Si in the Σ5 (001) twist grain boundary of BCC Mo, solute coverage of one atom per 0.99 nm² / RPBE (remark: the same calculation in r2SCAN missed its lab check) / segregation energy at the preferred site with respect to the substitutional position in bulk Mo (negative = exothermic) -0.87 eV
gaseous InF(OH)⁻, singlet, anion of: fluoro(hydroxo)indium / ωB97X-D3(BJ) / Hirshfeld atomic charge of In -0.02 e / Hirshfeld atomic charge of F -0.51 e / OH group charge (Hirshfeld) -0.47 e
quartz-type germania, Si_Ge / DD-RSH-CAM (remark: this charge state isn't settled) / shortest Si–O bond length, q = +1 1.57 angstrom / Si dopant offset from the lattice site at q = +1 0.14 angstrom / shortest Si–O bond length, q = 0 1.60 angstrom / Si dopant offset from the lattice site at q = 0 0.03 angstrom
NaCl (Fm-3m), cleavage on the (111) plane, cut between atomic planes 1.62 Å apart, with Na outermost on one side and Cl on the other / r²SCAN (remark: may depend on the slab's thickness) / unrelaxed W_sep at large separation 3.743 J/m2
Ir80Si20 in amorphous form, rapidly cooled from the liquid state / PBEsol (remark: a learned potential made the glass) / separation of the closest pair of Si atoms 2.60 angstrom / separation of the closest Si–Ir pair 2.28 angstrom / separation of the closest pair of Ir atoms 2.53 angstrom
Si(111):Cl with one Cl per top Si, etch step Cl2(g) → Cl (held as an anion, near the surface but with no covalent bond to it) + Cl (on its neighbour Si and a further Si), with the surface's Si-Si parted (the first reaction of Cl2 near the Si-Si back bond of (*Si)3SiCl), simulation cell with a 1.15 nm² cross-section parallel to the surface / transition-state theory on HSE06-D3(BJ)//r²SCAN+rVV10 with a CCSD(T) cluster correction (remark: r2SCAN+rVV10 missed its lab check on barriers; another bond may react more easily) / common logarithm of the reaction frequency per free site in s⁻¹ at 25 °C, gas supplied at 1 Torr -30.1 / common logarithm of the reaction frequency per free site in s⁻¹ at 250 °C, gas supplied at 1 Torr -16.1 / common logarithm of the reaction frequency per free site in s⁻¹ at 600 °C, gas supplied at 1 Torr -8.5 / lg(k/s⁻¹) at 25 °C, reactant already adsorbed -22.7
Si-O bond breaking by F⁻(aq) in SiO2 modeled as a SiF3-OSi(OSiH3)3 cluster, with 3 extra explicit water molecules and 1 M etchant, via an associative route / ωB97M-V/SMD//B3LYP-D4 (remark: this method missed its lab check; the change with temperature is unreliable) / Gibbs energy of activation at 80 °C taken as the largest increase from the reactants or any preceding minimum 41.3 kJ mol⁻¹ / log₁₀(k_TST/s⁻¹) per bond (80 °C, [etchant] = 1 M) 6.8
conversion of adsorbed CHCHCHC(CH)CHC and adsorbed oxygen into adsorbed CCHCHC(CH)CHC and adsorbed OH on Ru(0001) / rev-vdW-DF2 (remark: this method missed its lab check) / barrier height from the separately adsorbed reactants 1.54 eV
gaseous MgCl(NHMe) / PBE0-D3(BJ) / Mg-Cl bond length (central atom to ligand) 2.183 angstrom / Mg-N bond length (central atom to ligand) 1.878 angstrom / intrinsic atomic orbital charge on the central Mg 1.61 e / q(Mg) of the central atom from Bader analysis 1.69 e
amorphous indium gallium zinc oxide with an atomic ratio of In:Ga:Zn = 2:1:1, O atom (bonded to 3 In; 3.68 Å from the defect) at an O vacancy holding two H (charge +2; as one H on metal and a hydroxyl; the missing O was bonded to 3 In and 1 Zn; nearest metals Zn at 1.8 Å, In at 2.1 Å, In at 2.4 Å, In at 2.4 Å and Ga at 3.8 Å) / r²SCAN (remark: not checked against measurements; a learned potential made the glass; without the cell's charged background, about 0.2 eV higher per unit of positive charge; with the core hole its sign may differ) / initial-state O 1s binding energy relative to the average for oxygen in the defect-free film -0.07 eV / defect-induced initial-state shift in the O 1s binding energy of the same atom 0.26 eV
bare, distorted (100) surface of cubic TaN, C atom (in CHO2; bonded to H and 2 O) of reacted HCOOH (split into CHO2 (on Ta) and H (on N)), areal coverage of 0.65 per square nanometer / r²SCAN+rVV10 (remark: the thin slab distorts; the surface is metastable, as it has a lower form; other products may be lower) / internuclear distance of the carbon-hydrogen bond 1.10 angstrom / internuclear distance of the carbon-oxygen bond 1.26 angstrom / height h above the top non-H atom of the adsorbate-free slab 2.1 angstrom
InGaZnO4 (amorphous, low density, 5.24 g/cm³), In atom (neighbours O at 2.06, 2.07, 2.09 and 2.30 Å; H at 1.80 Å; nearest metal Zn at 2.98 Å; 1.8 Å from the defect) at an O vacancy holding one H (charge +1; as H on metal; the missing O was bonded to 2 In and 2 Zn; nearest metals In at 2.0 Å, Zn at 2.2 Å, In at 2.2 Å, Zn at 2.3 Å and Ga at 3.4 Å) / r²SCAN (remark: such values missed their lab check, which had only other elements; a learned potential made the glass) / nuclear quadrupole interaction constant C_Q(¹¹⁵In) -206 MHz / asymmetry parameter of the nuclear quadrupole interaction 0.28
alpha-quartz silicon dioxide (P3221, #154), nearest-neighbor C_Si–C_Si pair, charge +1, spin 1/2, about C1 symmetry, nucleus: O with 2 Si at 1.60 to 1.61 Å, 2.6 Å from the atom with the most spin / PBEsol on HSE06 geometries / isotropic hyperfine interaction with the oxygen-17 nucleus -7.91 MHz / ¹⁷O anisotropic hfi parameter (A∥ − a)/2 -5.25 MHz / oxygen-17 quadrupole coupling constant (QCC) -4.91 MHz / spin density integrated over the atom's Voronoi cell 0.030 electrons
SiO2 on Si(110) (model 2), Si atom (bonded to 3 Si at 2.36 to 2.42 Å; 0.0 Å from the defect's centre; 0.9 Å into the Si from the interface) at a Si dangling bond (backed by three Si, a centre of the Pb family) (charge -1; 0.9 Å into the Si from the interface) in a stack / HSE06 (remark: one small model of the interface) / IAO-derived net atomic charge q(Si) in the ground state -0.37 e
hydroxylated m-HfO2(-111) with terminal and bridging OH coverages of 2.3 and 2.3 nm⁻², surface Hf atom (bonded to 6 O and H; 1.6 Å below the adsorbate-free surface's top heavy atom; one of 2 alike) beside intact adsorbed SiH4, areal coverage of 0.76 per square nanometer / PBEsol ΔSCF on r²SCAN+rVV10 geometries (remark: its lab check passed, but had no case like this; its calibration, in a metal, may not carry over; less sure for a transition metal in a compound) / hafnium 4f7/2 ionisation energy referred to the adsorbate-free surface's vacuum level after calibration against a single measured line 21.03 eV
gas-phase reaction CuCp(NH3) → CuCp + NH3 / CCSD(T)//PBE0-D3(BJ) / BDE at 298 K 158.0 kJ mol⁻¹
gas-phase ion-pair formation e⁻ + Si(NH2)(OMe)3 → Si(OMe)3⁺ + NH2⁻ + e⁻ / r²SCAN-D4//ωB97X-D3(BJ) (remark: not checked against measurements) / 0 K thermochemical threshold energy 10.30 eV
Al(CH3)2Cl* → Al(CH3)Cl* + CH3* on Al/Sc-terminated Al3Sc(111) / harmonic transition-state theory on r²SCAN+rVV10//rev-vdW-DF2 (remark: the same calculation in rev-vdW-DF2 missed its lab check on barriers) / log10 k_f(200 °C) in s⁻¹ 8.2 / log10 k_f(300 °C) in s⁻¹ 8.9 / log10 k_f(400 °C) in s⁻¹ 9.3 / log10 of the reverse rate constant in s⁻¹ at 300 °C, per site at unit coverages 7.3 / log10 of the fraction of gas-phase collisions with the surface that lead to reaction at 300 °C 0.0
tetragonal P42/nmc HfO2 with Y substituting 6.25% of the cation sites and charge-compensating vacancies on 1.56% of the O sites, unstressed, disorder represented by a single Hf30Y2O63 quasirandom cell / HSE06 (remark: the same calculation in r2SCAN+rVV10 missed its lab check; the tetragonal cell is distorted, and is tetragonal only on average; linear only in small fields; functionals disagree widely) / mean static k value at fixed strain 36.7 / smallest principal value of ε_r^S (static) 20.5 / ε_2^S (static, ε_1^S ≤ ε_2^S ≤ ε_3^S, principal values) 38.4 / highest principal static relative permittivity at constant strain 51.3
amorphous indium-gallium oxide (1:5 In:Ga), O atom (bonded to 3 Ga; 2.86 Å from the defect) at an O vacancy holding one H (charge +1; as H on metal; the missing O was bonded to 3 Ga; nearest metals Ga at 1.8 Å, Ga at 1.8 Å, Ga at 2.2 Å, Ga at 3.5 Å and Ga at 3.9 Å) / r²SCAN (remark: such values missed their lab check; a learned potential made the glass) / C_Q(¹⁷O) 4.94 MHz / asymmetry parameter of the nuclear quadrupole interaction 0.15
amorphous Si3N4 with 4.3 NH2 and 4.3 NH per nm², reaction N-[C2H6ClSi]* + Hf(NMe2)4 → N-Hf(NMe2)3* + [C2H6ClSi]NMe2 (Hf(NMe2)4 = tetrakis(dimethylamido)hafnium) at a full inhibitor layer of dichlorodimethylsilane (bound by SiMe2Cl2 + H* → SiC2H6Cl* + HCl; 2.6 per nm²), 1.16 nm² cell / ωB97M-V//r²SCAN+rVV10 (remark: not checked against measurements; from a constrained structure, not a true saddle; its edge-sharing tetrahedra may be unusually reactive; one patch of a glass that a learned potential made; the slab has a lower form) / saddle-point energy relative to the isolated reactants 3.61 eV / activation energy from the adsorbed state 4.49 eV
Y interstitial in a-TaN, initially placed in the largest voids and relaxed, averaged over sites / r²SCAN (remark: this method missed its lab check; a learned potential made the glass; single hops understate the barrier to diffusion) / lowest barrier for a single hop 2.88 eV / solution energy at the saddle point of the lowest-barrier hop, relative to bulk Y 1.83 eV
a 6-atom Nb cluster on monolayer MoS2, unreacted with the surface / rev-vdW-DF2 (remark: the same calculation in r2SCAN+rVV10 missed its lab check) / energy of the heaped or upright form less the flat-lying form -2.44 eV
gaseous Cu(CO)3, name: tricarbonylcopper / ωB97X-D3(BJ) / ZPE 0.605 eV / lowest vibrational frequency in the harmonic approximation 56 cm⁻¹ / maximum harmonic vibrational wavenumber 2208 cm⁻¹
SiHI adsorbed on Si-terminated NiSi2(111) / optB88-vdW//rev-vdW-DF2 (remark: the same calculation in rev-vdW-DF2 missed its lab check; some starts fell apart, so it may be short-lived) / E_form (ref. SiH4(g), HI(g), H2(g)) -1.15 eV
AlN (aluminum nitride) (P63mc, #186), Mn replacing Al at the I_2 fault, (0001) plane,, charge state -1 / HSE06 on r²SCAN geometries (remark: not checked against measurements) / dopant segregation energy at the site closest to the fault plane, taken from the side of the polar fault with the lower dopant energy, negative values meaning segregation is favored 0.100 eV / dopant segregation energy at the most favorable site near the fault, taken from the side of the polar fault with the lower dopant energy, negative values meaning segregation is favored -0.025 eV
[CrCl5(H2O)]²⁻ dissolved in water, quartet state, octahedral geometry / ωB97M-V/SMD//B3LYP-D4 with 12 explicit outer waters / total IAO charge on the outer water molecules -0.30 e
bare Mo(110) versus amorphous Ta2O5 with 4.7 OH per nm², initial uptake of MoO2Cl2 after the inhibitor ethanol (100 Pa; a layer with a one-molecule gap in each cell wherever it stays), precursor at 10 Pa / transition-state theory on optB88-vdW//r²SCAN+rVV10 (no better than guessing on published processes) (remark: r2SCAN+rVV10 missed its lab check on sticking probabilities; first steps on ideal surfaces, not a film's selectivity; one patch of a glass that a learned potential made; the slab has a lower form; this approach missed its lab check on selectivity; uptake on Mo(110) is rough; uptake on Ta2O5 is rough) / log10 of the Mo(110)/Ta2O5 uptake rate ratio at 250 °C 0.8
gas-phase dissociation BF3(NCMe) → BF2(NCMe) + F, NCMe: acetonitrile / B2GP-PLYP-D3(BJ)//ωB97X-D3(BJ) (remark: not checked against measurements) / bond dissociation energy D_0 5.90 eV
one Mo atom on a free-standing 1H-MoS2 sheet with an O impurity on one S site of the upper surface, adatom arriving from the upper side, at its relaxed position / r²SCAN+rVV10 (remark: this method missed its lab check) / z (mid-plane of the sheet = 0) 2.29 angstrom
amorphous form of AlOF, reaction Al(CH3)* + F* + Al(CH3)3(g) → Al(CH3)2* + AlF(CH3)2(g) at a top Al atom (originally bonded to 4 F and 2 O), rebuilt surface, 1.39 nm² simulation cell / ωB97M-V//r²SCAN+rVV10 (remark: not checked against measurements; a state may be metastable; one site of one small amorphous model) / reaction energy ΔE for taking up the ligand 0.80 eV
gaseous InH(OMe), name: hydrido(methoxo)indium / ωB97X-D3(BJ) / Hirshfeld atomic charge of In 0.44 e / charge from Hirshfeld population analysis on the lone H bound to the central In -0.12 e / methoxo ligand charge (Hirshfeld) -0.32 e / Hirshfeld spin density on In 0.69 / Hirshfeld spin population of the monatomic H ligand on the central In 0.18 / Hirshfeld spin density on the methoxy group 0.13